Simulation summary

Within DFT (r2SCAN), a Ga atom (bonded to 4 O; 3.45 Å from the defect) at interstitial H (charge -1; as a hydroxyl; nearest metals Ga at 2.3 Å, Ga at 2.8 Å, In at 2.9 Å, Zn at 2.9 Å and In at 3.3 Å) in amorphous In-Ga-Zn oxide (In:Ga:Zn = 2:2:1) (remark: not checked against measurements; a learned potential made the glass; metals trap two of the electrons, and in HSE06 such forms are almost never as stable as charge +1; includes a lasting rearrangement of the glass; without the cell's charged background, about 0.2 eV higher per unit of positive charge; with the core hole its sign may differ) is found to have a Ga 1s binding energy shift without final-state effects, relative to the Ga average in the defect-free film of 0.46 eV and an initial-state Ga 1s core-level shift (CLS) from the same atom's binding energy in the pristine structure of 0.03 eV.
Within DFT (r2SCAN), iron hopping between interstitial positions in hafnium(IV) oxide (Pca2₁, #29) (path: the lowest for long-range travel along one line, charge +3) (remark: a change of spin could lower the barrier; a rival form or path lies close; not checked against measurements) is found to have a migration volume (positive if pressure raises the barrier) of -2.7 Å3.
Within PBEsol ΔSCF on r²SCAN+rVV10 geometries, an O atom (in OS; bonded to S, and to Ir of the surface) of reacted SOCl2 (split into OS (on Ir) and 2 × Cl (on Ir)) on bare Ir(111) (coverage 0.98 per nm²) (remark: not checked against measurements; other products may be lower) is found to have a ΔBE(O 1s) vs. O bonded to S in SOCl₂(g) (adsorbate-free surface work function Φ added) of -3.25 eV.
A full inhibitor layer of hexamethyldisilazane (bound by SiMe3(NHSiMe3) → Si2C6H18N* + ½ H2) on W(110) (clean surface) (supercell area 1.48 nm², surface density 2.0 molecules per nm²) was studied in r²SCAN+rVV10 (remark: a molecule has in effect broken; other bonds change too), where its maximum pinhole diameter after loss of the most weakly bound molecule equals 5.4 Å.
The reaction CF3C2H4SH → C3H4F3S* + H* (by S-H scission, with the H going to the surface's N) on TiN(100) (clean surface) (10 Pa gas pressure, 1.16 nm² cell) was studied in transition-state theory on rev-vdW-DF2//r²SCAN+rVV10 (remark: this method missed its lab check on sticking probabilities; the product can fall back, so it assumes a further step that takes 1 s; with estimated vibrations), where its base-10 logarithm of the per-site net rate in s⁻¹ at 150 °C, assuming no competing reactions equals -3.6, its base-10 logarithm of the per-site net rate in s⁻¹ at 250 °C, assuming no competing reactions equals -5.6, its base-10 logarithm of the per-site net rate in s⁻¹ at 350 °C, assuming no competing reactions equals -7.0 and its base-10 logarithm of the per-site net rate in s⁻¹ at 450 °C, assuming no competing reactions equals -7.9.
the reaction cyclo[CH2CH2CHCHCH]* → CpH* + H* on Si-terminated IrSi(011) (axes b < a < c) was studied in optB88-vdW//rev-vdW-DF2 (remark: the same calculation in rev-vdW-DF2 missed its lab check), where its E_a from the adsorbed reactant equals 1.23 eV.
the third transition state in the aqueous cleavage of the Si-O bond of SiF3-OB(OH)3⁻ (a cluster model of borosilicate glass) by HF with H3O⁺ (3 further explicit waters, etchant at 1 mol/L, its parts already together, associative path; at this point: Si-O forms) was studied in B3LYP-D4/C-PCM, where its d(Si–O) for the bond to the leaving group equals 1.747 Å, its absolute value of the imaginary frequency equals 72 cm⁻¹, its internuclear distance of the nascent Si–O bond equals 3.151 Å and its angle θ between the incipient bond and the bond to the leaving group (LG) equals 74 °.
Within HSE06-D3(BJ)//r²SCAN+rVV10 with a ωB97M-V cluster correction, the etch step (*Si)2(*SiH)Ge(OH) + H2O(g) → (*Si)2Ge(OH)2 + *SiH2 (H2O breaking the Ge-Si dimer bond) on dimerized Si₀.₅Ge₀.₅(100)-(2×1) with all dimer atoms singly capped by hydrogen (reacting Ge: initial d(Ge-O) = 1.81 Å, d(Ge-Si) = 2.40, 2.42, 2.46 Å, 2.46 Å bond broken, 1.22 nm² supercell) (remark: r2SCAN+rVV10 missed its lab check on barriers; one random arrangement of the alloy) is found to have an E_a (from the adsorbed state) of 1.56 eV, a TS energy relative to isolated reactants of 1.08 eV and an activation energy of the reverse reaction of 1.47 eV.
The band of the antisymmetric C-H stretch of CH2 bonded to C and Si (mixed with the antisymmetric C-H stretch of CH2 bonded to two C; one mode per cell) at the reacting site after the step O-H* + Si(nPr)(OMe)3 → O-Si(nPr)(OMe)2* + MeOH on amorphous SiO2 with 4.1 OH per nm² (1.5 nm² cell) was studied in r²SCAN+rVV10 (remark: one small patch, and a learned potential made the glass; the product may have lower forms), where its mean bond length ⟨r⟩ of the stretching bonds equals 1.099 Å, its bond-parallel Cartesian force constant k_∥ between the two bonded atoms equals 28.7 eV/Å² and its relative weight of the specified vibration in the band equals 66 %.
CH₂C(NH₂)NH₂(a) → CH₂C(NH)NH₂(a) + H(a) on NiSi(111)-Ni/Si was studied in RPBE//rev-vdW-DF2 (remark: not checked against measurements), where its reaction energy at infinite separation of the adsorbed species equals -0.55 eV.
zincblende AlN with 33.3% Lu cation substitution (fully relaxed, single Al₃₂Lu₁₆N₄₈ SQS) was studied in r²SCAN+rVV10 (remark: not checked against measurements), where its lattice parameter a equals 4.605 Å.
Within DFT (PBEsol), polar orthorhombic (Pca2_1) ZrO₂, Y on 6.25% of cation sites, Sc on 6.25% of cation sites, compensating O vacancies on 3.12% of O sites (σ = 0, Zr₂₈Y₂Sc₂O₆₂ SQS (one configuration), homogeneous P reversal through Pbcm, O anions traversing the metal planes) (remark: the same calculation in r2SCAN+rVV10 missed its lab check; a more distorted form of the stress-free polar phase is lower; real films switch at far lower fields) is found to have an intrinsic coercive field from the maximum slope of the switching path, forward of 17.3 MV/cm and an intrinsic switching field from the maximum slope of the energy path, backward of 17.2 MV/cm.
A silicon substitutional in germanium (at the measured lattice, charge 0, atom: Ge with 1 Si at 2.41 Å and 3 Ge at 2.45 Å, 2.4 Å from the defect) was studied in DFT (r2SCAN), where its ground-state Bader charge of Ge equals -0.09 e and its shift in the QTAIM atomic charge of Ge from its value in the defect-free crystal equals -0.09 e.
Within optB88-vdW//rev-vdW-DF2, the reaction AlH3(N(CH3)3)* → AlH3* + N(CH3)3* on Al-terminated θ-CuAl2(001) precovered with 8.2 Cl per nm² (periodic surface cell of 1.46 square nanometres) (remark: the same calculation in rev-vdW-DF2 missed its lab check on clean surfaces' barriers; the surface itself rearranges; any barrier to entering the layer is left out; no saddle, and the path may rise further) is found to have an apparent barrier along the proposed path, referenced to the gas-phase reactant of -0.80 eV.
An O atom (neighbours Zn at 1.87 Å (which has 4 O), Zn at 1.94 Å (5 O), Zn at 2.01 Å (5 O), Ga at 2.06 Å (4 O); 3.72 Å from the defect) at interstitial H (charge -1; as H on metal; nearest metals Ga at 1.7 Å, In at 2.3 Å, Ga at 2.5 Å, Ga at 2.6 Å and Zn at 3.1 Å) in amorphous InGaZnO4 (cooled at 270 K/ps) was studied in DFT (r2SCAN) (remark: such values missed their lab check; a learned potential made the glass; usually not the lowest form at this charge), where its ¹⁷O quadrupole coupling constant (C_Q) equals -1.89 MHz and its electric field gradient asymmetry parameter equals 0.32.
Within HSE06 on r²SCAN+rVV10 geometries, monoclinic (P21/c) Hf0.5Zr0.5O2 with Te on 6.25% of the cation sites (stress-free, one quasi-random Hf15Zr15Te2O64 cell) (remark: not checked against measurements) is found to have an E − E_Pca2_1 of -70.1 meV per formula unit.
Within DD-RSH-CAM, substitutional zirconium on the aluminum site in Y₃Al₅O₁₂ garnet (Wyckoff 16a site, 6-fold coordinated by O, mean neighbour distance 1.92 Å) is found to have a closest zirconium–oxygen distance, charge state +1 of 2.05 Å, a Zr off-site displacement, q = +1 of 0.00 Å, a closest zirconium–oxygen distance, charge state 0 of 2.04 Å, a Zr off-site displacement, q = 0 of 0.10 Å, a closest zirconium–oxygen distance, charge state -1 of 2.04 Å and a Zr off-site displacement, q = -1 of 0.20 Å.
the reaction Ru(EtCp)(dmpd)* + O* → Ru(CH3C(CH)CHC(CH2)CH3)(EtCp)* + OH* on Ru(0001) (dmpd: 2,4-dimethylpentadienyl) was studied in harmonic transition-state theory on r²SCAN+rVV10//rev-vdW-DF2 (remark: the same calculation in rev-vdW-DF2 missed its lab check on barriers; an adsorbed state has a lower form, perhaps behind a barrier), where its log10(k_f/s⁻¹) at 200 °C, per site at unit coverages equals 1.8, its log10(k_f/s⁻¹) at 300 °C, per site at unit coverages equals 3.8 and its log10(k_f/s⁻¹) at 400 °C, per site at unit coverages equals 5.2.
Within DFT (r2SCAN), Pca2_1 HfO₂:Y with 6.25% Y on the cation sublattice and 1.56% compensating plus 1.56% uncompensated V_O on the O sublattice (fully relaxed, single Hf₃₀Y₂O₆₂ SQS) (remark: not checked against measurements) is found to have an isotropic aggregate bulk modulus, (K_V + K_R)/2 of 210 GPa and a shear modulus (Voigt–Reuss–Hill average) of 106 GPa.
Within rev-vdW-DF2, the Al_Ru defect 4.2 Å beneath the CsCl-type RuSi(110) surface with mixed Ru/Si termination is found to have a vertical offset of Al above the highest atoms of the clean substrate of -4.16 Å, an Al offset from the lattice site of 0.08 Å, a shortest Al–Si distance of 2.60 Å, a shortest Al–Ru distance of 2.74 Å, a Bader charge on Al of 1.88 e and a largest shift in a host atom's position of 0.13 Å.
Within B3LYP-D4/C-PCM with no outer waters, Cu(CH₂N₅)(H₂O)₅⁺ (aq) (octahedral, doublet, ligand bound by 1 ring N; ligand, in any protonation state: 5-aminotetrazolate) is found to have a distance from the most positive H to its bonded O atom of 0.972 Å, a vibrational ZPE of 462.5 kJ mol⁻¹ and a number of atoms coordinated to Cu of 6.
Within r²SCAN-D4/SMD//B3LYP-D4, the solution-phase reaction HF + SiF₂(OH)(CH₂SiH₃) → SiH₃(CH₃) + SiF₃(OH) (solvent: water) (1 M in pure H2O, no dissociation, no explicit solvent waters) (remark: checked against only a few measurements; the continuum hydrates HF too weakly) is found to have a free energy of reaction ΔG_r (T = 25 °C) of -116.5 kJ mol⁻¹.
Sodium hopping between interstitial positions in gallium monophosphide (path: the lowest for long-range travel, charge +1) was studied in DFT (r2SCAN) (remark: a rival form or path lies close; not checked against measurements), where its activation energy for migration under hydrostatic strain, volume change -1.5% equals 1.168 eV, its activation energy for migration under hydrostatic strain, volume change +1.5% equals 1.085 eV, its E_m at -2% biaxial (001) in-plane strain, most favourable orientation equals 1.184 eV, its E_m at +2% biaxial (001) in-plane strain, most favourable orientation equals 1.058 eV, its diffusion barrier for the most favourable orientation under uniaxial [110] loading, strain -1% equals 1.106 eV and its diffusion barrier for the most favourable orientation under uniaxial [110] loading, strain +1% equals 1.077 eV.
Within DFT (PBEsol), Er-doped rutile TiO₂ with 1 Er replacing Ti and 1 interstitial H per 8 formula units (lowest-energy configuration found, relaxed to zero stress, space group P1, ideal rutile axes with a ≤ b, single domain at 0 K and constant strain) (remark: the same calculation in r2SCAN+rVV10 missed its lab check; the cell is polar, so this may be a frozen ferroelectric's response; undoped rutile TiO2 comes out much too soft) is found to have a lowest principal value of the static dielectric constant κ of 30.2, an intermediate principal static dielectric constant of 78.3 and a largest eigenvalue of the static dielectric tensor of 110.